Simulation summary

Calculations on the carbon–strontium complex (C_O–Sr_Hf) in monoclinic HfO2 (charge -2, on the O site with 3 Hf at 2.04 to 2.14 Å, atom: Sr with 6 O at 2.28 to 2.65 Å and 1 C at 2.63 Å, part of the defect) with r²SCAN yield a ground-state q_Bader(Sr) of 1.58 e. Calculations on Sr adatom on a free-standing 1H-MoSe2 monolayer with two neighbouring V_Se2 column vacancies, top and bottom Se missing in each (where the atom settles on the sheet) with r2SCAN+rVV10 yield a Bader effective charge of Sr, positive for electron loss of 1.50 e, a Hirshfeld-partitioned spin magnetization on Sr of 0.16 Bohr magnetons, a total magnetization of 2 Bohr magnetons, a minimum Sr–Se separation of 2.92 angstrom and a minimum Sr–Mo separation of 3.18 angstrom.